transition-state theory on rev-vdW-DF2//r²SCAN+rVV10 run on W (110), bare, reaction [C4H3N]H* + HfCp(NMe2)3 → [C4H3N]Hf(C5H5)(NMe2)2* + HNMe2 (HfCp(NMe2)3 = (cyclopentadienyl)tris(dimethylamido)hafnium) at a full inhibitor layer of pyrrole (bound by pyrrole → C4H4N* + ½ H2; 4.7 per nm²), A = 1.48 nm², P = 10 Pa (remark: not checked against measurements; an unconfirmed saddle; with estimated vibrations) finished: lg(r_net / s⁻¹) per site, competing pathways excluded, T = 150 °C = -13.4, lg(r_net / s⁻¹) per site, competing pathways excluded, T = 250 °C = -12.2, lg(r_net / s⁻¹) per site, competing pathways excluded, T = 350 °C = -11.3
r²SCAN+rVV10//rev-vdW-DF2 run on cyclo[CCCHCH(O)CHCH]* + O* → cyclo[CCCCHCH(O)CH]* + OH* on Mo(110) (remark: the same calculation in rev-vdW-DF2 missed its lab check) finished: Ea relative to separately adsorbed reactants = 2.20 eV
RPBE ΔSCF on r²SCAN+rVV10 geometries run on bare (111)-oriented iridium surface, S atom (in OS; bonded to O, and to 2 Ir of the surface) of reacted SOCl2 (split into OS (on Ir) and 2 × Cl (on Ir)), adsorbed at an areal density of 0.98/nm² (remark: not checked against measurements; other products may be lower) finished: S 2p3/2 CLS after adding the surface's pre-adsorption work function (ref. S bonded to O and 2 Cl in SOCl2 gas) = -5.33 eV
ωB97X-D3(BJ) run on gaseous GeH3(SMe)⁻, doublet, anion of: (methanethiolato)germane (remark: the ion is at best metastable) finished: ZPVE = 1.588 eV